Calculated properties

Q: What does DFT-r2SCAN give for an O atom (bonded to 1 In and 2 Ga; 3.56 Å from the defect) at interstitial H (charge -1; as H on metal; nearest metals Ga at 1.7 Å, In at 1.8 Å, Zn at 3.0 Å, In at 3.0 Å and Zn at 3.1 Å) in amorphous 2:1:2 indium-gallium-zinc oxide (remark: not checked against measurements; a learned potential made the glass; usually not the lowest form at this charge; includes a lasting rearrangement of the glass; without the cell's charged background, about 0.2 eV higher per unit of positive charge; with the core hole its sign may differ)?
A: The initial-state O 1s binding-energy shift (relative to its element's mean in the defect-free film) is -0.01 eV and the initial-state O 1s binding-energy shift (relative to the same atom without the defect) is -0.08 eV.

Task: estimate the DFT-r2SCAN result for a free-standing 1.93 nm thick (0001) film of Al3Ir (space group P63/mmc) (15 atomic layers, both faces Al-terminated and cut 1.32 Å above the next Al/Ir layer, 300 K, current along [11-20]) (remark: not checked against measurements; magnetic here, unlike the bulk, perhaps spuriously).
Answer: ballistic conductance per width 7.68 G₀/nm, ballistic conductance per cross-sectional area 0.308 ×10¹⁵ S/m², ratio to the bulk's ballistic conductance per area 1.31, ratio to the bulk's conductivity (at the same constant relaxation time) 1.54 and share of the ballistic conductance in the majority spin channel 63 %

Task: estimate the PBEsol on r2SCAN geometries result for La on Mo's site (1.6 Å into the amorphous SiO2 from the electrode's outer plane; nearest its centre are La at 0.0 Å, O at 2.2 Å and O at 2.5 Å) in a stack of amorphous SiO2 sandwiched between Mo(110) electrodes with 1.8 additional O atoms/nm² (remark: atoms' shifts narrowly missed their lab check; one small model of the interface; the stack has a lower, rebuilt form; includes a wider rearrangement of the stack; atoms move off their sites).
Answer: initial-state Mo 3d binding-energy shift caused by the defect (one atom 3.1 Å from the defect's centre) -0.40 eV, initial-state Si 2p binding-energy shift caused by the defect (one atom 3.2 Å from the defect's centre) 0.44 eV, initial-state O 1s binding-energy shift caused by the defect (one atom 3.3 Å from the defect's centre) 0.48 eV, initial-state Mo 3d binding-energy shift caused by the defect (one atom 3.4 Å from the defect's centre) -0.26 eV, initial-state Mo 3d binding-energy shift caused by the defect (one atom 3.5 Å from the defect's centre) -0.07 eV and initial-state Si 2p binding-energy shift caused by the defect (one atom 3.5 Å from the defect's centre) 0.22 eV

Task: estimate the HSE06 ΔSCF on r2SCAN geometries result for the Hf–Zr complex (HfLa–ZrLa) in A-type lanthanum sesquioxide (charge +2, on the O site with 4 La at 2.37 to 2.45 Å, atom: O with 1 Hf at 2.16 Å, 1 Zr at 2.16 Å and 2 La at 2.53 Å, 2.2 Å from the defect) (remark: such values missed their lab check).
Answer: core-level O 1s binding-energy shift (relative to the same site in the perfect crystal) 0.68 eV and core-level O 1s binding-energy shift (relative to the mean over O's sites in the perfect crystal) 0.81 eV

Task: estimate the PBEsol on HSE06 geometries result for Al on Ga's site next to Li on Ga's site in beta-Ga2O3 (space group C2/m) (charge +1, spin 3/2, on the Ga site with 4 O at a mean 1.84 Å and the Ga site with 6 O at a mean 2.00 Å, about C1 symmetry, nucleus: O with 2 Ga at 1.90 to 2.01 Å and 1 Li at 1.92 Å, 2.97 Å from the atom with the most spin) (remark: the ground state is unsure).
Answer: isotropic ¹⁷O hyperfine coupling a -11.0 MHz, axial ¹⁷O hyperfine coupling b (A∥ = a + 2b) -31.9 MHz, quadrupole coupling eQVzz/h of ¹⁷O -7.96 MHz and net spin on the atom (in its Voronoi cell) 0.640 electrons

Q: What does DFT-r2SCAN give for the Ga–F complex (Ga_Si–F_i) in 4H-carborundum (polytype 4H, defect charge 0, Si position with 4-fold C coordination at 1.89-1.90 Å) (remark: such values missed their lab check)?
A: The initial-state Si 2p binding-energy shift from the perfect crystal (mean over 2 atoms 3.3 Å from the defect's centre) is -0.15 eV, the initial-state C 1s binding-energy shift from the perfect crystal (mean over 2 atoms 3.3 Å from the defect's centre) is 0.14 eV, the initial-state Si 2p binding-energy shift from the perfect crystal (one atom 3.5 Å from the defect's centre) is 0.02 eV and the initial-state C 1s binding-energy shift from the perfect crystal (mean over 2 atoms 3.5 Å from the defect's centre) is 0.19 eV.

Q: What does HISS give for As substituting for Si near the interface of SiO2 on Si3N4 (a-SiO2 side, 1.1 Å from interface 2, local coordination 1 N + 3 O) (remark: one site in one model; the same calculation in HSE06 missed its lab check)?
A: The effective correlation energy U (charge 0) is 0.15 eV.

Task: estimate the DFT-r2SCAN result for an O atom (bonded to 2 Ga and 1 Zn; 2.50 Å from the defect) at interstitial H (charge -1; as H on metal; nearest metals Zn at 1.7 Å, Zn at 1.7 Å, Zn at 2.8 Å, Zn at 3.1 Å and Ga at 3.2 Å) in a-Ga-Zn-O (cation ratio Ga:Zn = 1:1) (remark: not checked against measurements; a learned potential made the glass; usually not the lowest form at this charge; without the cell's charged background, about 0.2 eV higher per unit of positive charge; with the core hole its sign may differ).
Answer: initial-state O 1s binding-energy shift (relative to its element's mean in the defect-free film) -0.07 eV and initial-state O 1s binding-energy shift (relative to the same atom without the defect) -0.20 eV

Q: What does r2SCAN+rVV10 give for the etch step H2O2(g) → H2O (near the surface, with no covalent bond to it) + O (on the site's own Si and its neighbour Si), with the surface's Si-Si (the named bond) parted (the first reaction of H2O2 near the Si-Si chain bond of (*Si)(*SiH)2SiH) on (110) surface of silicon with every outermost atom terminated by a single hydrogen atom (1.25 nm² surface cell) (remark: its k-points omit Γ, so the gap may be too wide)?
A: The highest occupied level of the slab (before the step, relative to vacuum) is -5.31 eV and the lowest unoccupied level of the slab (before the step, relative to vacuum) is -3.23 eV.

Q: What does a mean-field microkinetic model on RPBE//rev-vdW-DF2 (worse than guessing on published processes) give for the thermal ALD cycle Co(CO)3(NO) → purge → SiH3Cl → purge for CoSi2 on the Co/Si-terminated (110) surface of CoSi2 (doses: 10 Pa for 2 s then 100 Pa for 10 s, with 5 s purges) (remark: this model missed its lab check; the model has no sink for the precursor's carbon, so any that stays limits growth; saturation is unsure, as dense layers rebuild the surface; no growth of CoSi2, with solid SiO2 favoured; that may be false, as this functional puts deposition too far uphill; not yet steady)?
A: The net Co growth per cycle (400 °C) is 0.11 atoms/nm² and the net Si growth per cycle (400 °C) is 0.22 atoms/nm².

Task: estimate the LAK on r2SCAN geometries result for an In atom (neighbours O at 2.13, 2.14, 2.19 and 2.23 Å; H at 1.83 Å; nearest metal Ga at 2.96 Å; 1.83 Å from the defect) at an O vacancy holding one H (charge -1; as H on metal; the missing O was bonded to 2 In and 1 Ga; nearest metals Ga at 1.7 Å, In at 1.8 Å, In at 2.2 Å, Ga at 3.1 Å and Ga at 3.4 Å) in amorphous In-Ga-Zn oxide (In:Ga:Zn = 3:2:1) (remark: such values missed their lab check, which had only other elements; a learned potential made the glass; it may ionize in a larger cell; metals trap two of the electrons, and in HSE06 such forms are almost never as stable as charge +1).
Answer: quadrupole coupling C_Q of ¹¹⁵In -171 MHz and field-gradient asymmetry η 0.83

Task: estimate the PBEsol on HSE06 geometries result for Be on Al's site next to C on N's site in wurtzite AlN (space group P63mc) (charge +1, spin 1/2, about Cs symmetry, nucleus: C with 1 N at 1.53 Å, 1 Be at 1.85 Å and 3 Al at 1.94 to 2.23 Å, part of the defect and with the most spin) (remark: this charge is never the stable one).
Answer: isotropic ¹³C hyperfine coupling a 31.6 MHz, axial ¹³C hyperfine coupling b (A∥ = a + 2b) 46.5 MHz and net spin on the atom (in its Voronoi cell) 0.503 electrons

Q: What does r2SCAN on HSE06 geometries give for Sn on Hf's site next to Ta on Hf's site in monoclinic HfO2 (space group P21/c) (charge 0, spin 1/2, about C1 symmetry, nucleus: Hf with 7 O at 2.05 to 2.24 Å, 3.96 Å from the atom with the most spin) (remark: hardly checked against measurements for such a metal; this charge is never the stable one; the isotropic part lacks core polarization)?
A: The isotropic ¹⁷⁷Hf hyperfine coupling a is 6.59 MHz and the axial ¹⁷⁷Hf hyperfine coupling b (A∥ = a + 2b) is 0.66 MHz.

Task: estimate the DD-PBE0 on HSE06 geometries result for interstitial Ir (Ir_i) in beta-trisilicon tetranitride (charge +2, spin 1/2, about Ci symmetry, nucleus: Ir with 6 N at 2.26 to 2.54 Å, part of the defect and with the most spin) (remark: transition-metal guests' couplings missed their lab check; much of the isotropic part may be the PAW potential's error; the PAW potential made test molecules' isotropic parts too large; the orbital term is left out, and may be large; the isotropic part lacks core polarization).
Answer: isotropic ¹⁹³Ir hyperfine coupling a 4.23 MHz

Task: estimate the ωB97X-D3(BJ) result for the reactant complex of the gas-phase ligand exchange MoOCl3 + Al(N(CH3)2)3 → MoO(N(CH3)2)Cl2 + Al(N(CH3)2)2Cl (doublet).
Answer: net spin population on the first reactant's atoms 0.96

Q: What does rev-vdW-DF2 give for CN on θ-CuAl2(101), Al/Cu termination?
A: The net Bader charge on the adsorbate is -0.89 e, the work function change on adsorption (one adsorbate per 1.41 nm²) is 0.13 eV and the highest harmonic wavenumber of the adsorbate is 1935 cm-1.